Compound	Space group	System	Theory	Remark	Surface formation energy [J m⁻²]
monoclinic Ge6TeSe5	Cm	(0 1 0) facet, 17.8 Å film	PBEsol	-	0.35
delafossite CuAlO2	R-3m	(11-20) facet, 10.0 Å film	rigid-ion Morse (force field)	-	1.50
rhombohedral Mg3TiRh4	R-3m	(11-20) facet, 4.3 Å film	HSE06	doubtful: it includes the strain energy of another functional's geometry	1.76
hexagonal LaScO3	P-6m2	(11-20) facet, 14.8 Å film	MACE-MPA-0 (machine-learned potential)	-	1.72
Zr2PdGa	P4/mmm	(110) surface, 6.4 Å film	r2SCAN+SOC	-	1.58
orthorhombic HfB	Cmcm	(1 0 0) facet, 10.5 Å film	r²SCAN	-	3.02
cubic MgZrRhIn	F-43m	(1 1 0) facet, 11.6 Å film	LDA+SOC	-	1.68
NaCl-type AgF	-	(0 0 1) facet, 12.2 Å film	PET-MAD-S 1.6 (machine-learned potential)	-	0.38
tetragonal V3Cr5	P4/mmm	(1 1 0) facet, 4.0 Å film	PBEsol	-	3.36
SrRhPdP2	I-4m2	(100) surface, 4.1 Å film	MACE-MPA-0 (machine-learned potential)	-	0.78
SrTaF7	P21/m	(010) surface, 7.2 Å film	r²SCAN	-	0.29
YZr5In6	Immm	(001) surface, 20.0 Å film	r2SCAN+D3(BJ)-ATM	doubtful: it includes the strain energy of another functional's geometry	1.56